Computed values

With HSE06 with spin-orbit coupling where it matters, over all directions, we obtain for Ge₂N₃H (space group Cmc2₁) an electron effective mass of 0.32 m_0.